DFT results

We ran LDA on intermetallic Pt2CuHg2 [Cmmm, orthorhombic] and found that its modulus of rigidity (G) is 40 GPa and its elastic modulus (E) is 110 GPa. We ran r2SCAN+U on LuCuO3 (lutetium copper oxide) [Pnma, orthorhombic] and found that its modulus of rigidity (G) is 70 GPa and its elastic modulus (E) is 183 GPa. We ran r2SCAN+rVV10 on intermetallic NaCu2Sn [R-3m, rhombohedral] and found that its volumetric mass density is 5.10 g/cm³, its energy relative to competing phases is 121 meV per atom, its atomization energy per atom is 3.23 eV/atom and its DOS at EF is 0.29 per eV per atom. When Rb3Sr5Ru4MoRe3O32 [P-4] is calculated with HSE06, the calculated minimum direct band gap is 2.30 eV. We ran r²SCAN on intermetallic Mn7Ni8Al5 [P4/mmm, tetragonal] and found that its cell volume per atom is 12.5 Å³ per atom. We ran HSE06 on RbTaW6S14 [P-6] and found that its calculated fundamental gap including spin–orbit effects is 1.97 eV. We ran r²SCAN on the (001) facet of intermetallic TaPt5Al [P4/mmm, tetragonal] and found that its electron work function is 4.69 eV. We ran r2SCAN+U on the (120) facet of orthorhombic BFO and found that its ionization potential (IP) is 5.67 eV. We ran r²SCAN on the (110) facet of ordered Ga0.5Al0.5P [Pmc21, orthorhombic] and found that its surface formation energy is 0.85 J m-2. When Cs3LuH6 (cesium lutetium hydride) [P-1, triclinic] is calculated with HSE06, the calculated energy band gap is 3.71 eV. When the (01-12) facet of Fe5Si (iron silicide) [P-3m1, trigonal] (slab: large) is calculated with RPBE, the RPBE adsorption energy of COOH is -1.03 eV, the RPBE adsorption energy of HCOO is -1.34 eV and the DFT-RPBE adsorption energy of COOH relative to that of HCOO is 0.31 eV. We ran r2SCAN+D4 on the (11-20) surface of GaSCl [P3c1] (remark: perhaps lowered by a distortion) and found that its surface formation energy is 0.57 J m-2.